VMnFeAl (space group F-43m)
functional: PET-OMat-S (machine-learned potential)
bulk modulus: 185 GPa

ZnSe (space group Cmc2_1)
functional: vdW-DF2
bulk modulus: 46 GPa
observed: ZnSe (zincblende, F-43m): bulk modulus = 62.4 GPa

RuPdAs (space group F-43m)
functional: GGA-PBEsol
bulk modulus: 202 GPa

Ta3Te5Se (space group Cm)
functional: rVV10
bulk modulus: 41 GPa

Mn2FePtNi2 (space group P4mm)
functional: PET-OMat-S (machine-learned potential)
bulk modulus: 175 GPa

SrGa2Si2 (space group P-3m1)
functional: PET-OMat-S (machine-learned potential)
bulk modulus: 49 GPa

In6Ga2TeSe5S2 (space group Cm)
functional: MACE-MPA-0+D3(BJ) (machine-learned potential)
bulk modulus: 30 GPa

Au4Li3 (space group Immm)
functional: GGA-PBEsol
bulk modulus: 82 GPa

NiAl2Ru2 (space group P4/m)
functional: PET-OMat-S (machine-learned potential)
bulk modulus: 191 GPa

Ti6CoS2 (space group P-62m)
functional: MACE-MPA-0 (machine-learned potential)
bulk modulus: 141 GPa

RhZn2Ga (space group P2_1/m)
functional: PET-OMAD-S (machine-learned potential)
bulk modulus: 133 GPa

Na2LaSbTe4 (space group P2/m)
functional: GGA-PBEsol
bulk modulus: 30 GPa

Cr4FeIr4 (space group Imm2)
functional: MACE-MPA-0 (machine-learned potential)
bulk modulus: 203 GPa

Nb4Co4SiGe3 (space group P-43m)
functional: MACE-MPA-0 (machine-learned potential)
bulk modulus: 196 GPa

Ru4RhAl5 (space group P4/m)
functional: SevenNet-l3i5 (machine-learned potential)
bulk modulus: 208 GPa

Hg2ZnSTe2 (space group I-4m2)
functional: PET-OMAD-S+D3(BJ) (machine-learned potential)
bulk modulus: 54 GPa

Pd4Au7 (space group P-1)
functional: EAM (force field)
bulk modulus: 174 GPa

Hf3TiTa4Si4 (space group Amm2)
functional: PET-OMAD-S (machine-learned potential)
bulk modulus: 160 GPa

Ti4MoCo3 (space group P4/mmm)
functional: GGA-PBEsol
bulk modulus: 190 GPa

WPt6Cu5 (space group Cmmm)
functional: SevenNet-l3i5 (machine-learned potential)
bulk modulus: 192 GPa

ScMoB2 (space group Amm2)
functional: MACE-MPA-0 (machine-learned potential)
bulk modulus: 201 GPa

Co5Pd (space group P-3m1)
functional: EAM (force field)
bulk modulus: 183 GPa

Zn2Al7 (space group P-31m)
functional: GGA-PBEsol
bulk modulus: 84 GPa

NbRu2Zn (space group Immm)
functional: GGA-PBEsol
bulk modulus: 242 GPa

PdInPb (space group Ima2)
functional: HSE
bulk modulus: 78 GPa

MnBeTe2 (space group Cm)
functional: GGA-PBEsol
remark: not the ground state
bulk modulus: 50 GPa

BaScCuTe3 (space group P2_1/m)
functional: GGA-PBEsol
bulk modulus: 40 GPa

Ta3Mo2 (space group I4/mmm)
functional: EAM (force field)
bulk modulus: 211 GPa

TaNbP2 (space group Pc)
functional: SevenNet-l3i5+D3(BJ) (machine-learned potential)
bulk modulus: 200 GPa

La8Pt2Se2Te3S (space group C2/m)
functional: PET-MAD-S 1.6 (machine-learned potential)
bulk modulus: 60 GPa

Zr4FeRu3Co16 (space group P-43m)
functional: MACE-MPA-0 (machine-learned potential)
bulk modulus: 177 GPa

Cs2K2Mg4SbAs3 (space group I4mm)
functional: PET-MAD-S 1.6 (machine-learned potential)
bulk modulus: 21 GPa